crystal  space group  case  experiment  functional  electron affinity [eV]
boron nitride (BN)  P-6m2, #187  2D form, 3 layers  BN (cubic, F-43m): electron affinity -0.3 eV  PBEsol  1.55